r2SCAN gives Bi₂O₃ (space group Pbcn, orthorhombic) an energy separation between the two highest valence bands of 0.00 eV.

r2SCAN predicts that AgS₄SnTe (space group Imma, orthorhombic) has a mean ε2 over 800–2500 nm (interband only, no Drude term) of 5.3.